[DFT-PBEsol] CdSiN2 [R-3m] (remark: without LO-TO splitting): highest Γ-point phonon frequency = 1203 cm^-1
[DFT-r2SCAN] L12 MnNi3 [Pm-3m], +1% uniaxial strain along [001] (remark: without LO-TO splitting): highest Γ-point phonon frequency = 298 cm^-1
[DFT-r2SCAN] ordered Hg0.5Mg0.5Se [Cm, monoclinic], at 4 GPa (remark: without LO-TO splitting): highest Γ-point phonon frequency = 322 cm^-1
[HISS] Ta3Pb [P4/mmm, tetragonal] (remark: without LO-TO splitting): highest Γ-point phonon frequency = 196 cm^-1
[HISS] ordered Ga0.5Al1.5NBi [Cmm2, orthorhombic] (remark: without LO-TO splitting): highest Γ-point phonon frequency = 775 cm^-1
[SevenNet-l3i5 (machine-learned potential)] Y6Al2N [Fm-3m, cubic] (remark: without LO-TO splitting): highest Γ-point phonon frequency = 352 cm^-1
[rVV10] Ti3SO5 [P31m, trigonal] (remark: without LO-TO splitting): highest Γ-point phonon frequency = 599 cm^-1
[DFT-r2SCAN] Zn2Sb2O7 [C2/c, monoclinic] (remark: without LO-TO splitting): highest Γ-point phonon frequency = 930 cm^-1